DFT results

With r2SCAN shifted to the HSE06 gap, we obtain for double perovskite LiSr$_{2}$ReO$_{6}$ in Fm$\bar{3}$m a refractive index at long wavelengths of 2.23, an electronic permittivity of 4.99, a refractive index at 589 nm of 2.36, a Abbe number of 13, an onset of direct absorption at 1 per μm of 3.43 eV and a calculated onset above band gap of 0.36 eV.
With r2SCAN+rVV10 shifted to the HSE06 gap, we obtain for Rb$_{2}$NaScBr$_{6}$ in Fm$\bar{3}$m a refractive index at long wavelengths of 1.77, an electronic permittivity of 3.14, a refractive index at 589 nm of 1.81, a Abbe number of 26, an onset of direct absorption at 1 per μm of 4.64 eV and a calculated onset above band gap of 0.12 eV.
With r2SCAN shifted to the HSE06 gap, we obtain for BaAgF$_{4}$ in I4/mcm a refractive index at long wavelengths of 1.60, an electronic permittivity of 2.55, a refractive index at 589 nm of 1.63, a birefringence at long wavelengths of 0.060, a birefringence at 589 nm of 0.078 and a Abbe number of 21.
With r2SCAN+rVV10 shifted to the HSE06 gap, we obtain for LiBaSbS$_{3}$ in Pbam a refractive index at long wavelengths of 2.31, an electronic permittivity of 5.31, a refractive index at 589 nm of 2.45, a birefringence at long wavelengths of 0.029, a birefringence at 589 nm of 0.040 and a Abbe number of 11.
With r2SCAN+rVV10 shifted to the HSE06 gap, we obtain for BaGdAuTe$_{3}$ in Cmcm a refractive index at long wavelengths of 2.99, an electronic permittivity of 8.94, a refractive index at 589 nm of 3.55, a birefringence at long wavelengths of 0.093, a birefringence at 589 nm of 0.200 and an onset of direct absorption at 1 per μm of 1.60 eV.
Calculations on Mn$_{2}$GeSe$_{4}$ olivine with r2SCAN shifted to the HSE06 gap yield a refractive index at long wavelengths of 2.75, an electronic permittivity of 7.56, a refractive index at 589 nm of 3.18, a birefringence at long wavelengths of 0.201, a birefringence at 589 nm of 0.410 and an onset of direct absorption at 1 per μm of 1.88 eV.
Calculations on strontium gallium tantalate (Sr$_{2}$GaTaO$_{6}$) in I4/m with r2SCAN shifted to the HSE06 gap yield a refractive index at long wavelengths of 1.99, an electronic permittivity of 3.96, a refractive index at 589 nm of 2.03, a birefringence at long wavelengths of 0.007, a birefringence at 589 nm of 0.007 and a Abbe number of 41.
With r2SCAN+U shifted to the HSE06 gap, we obtain for Y3VO6 in R-3 a refractive index at long wavelengths of 1.92, an electronic permittivity of 3.70, a refractive index at 589 nm of 1.96, a birefringence at long wavelengths of 0.022, a birefringence at 589 nm of 0.023 and a Abbe number of 39.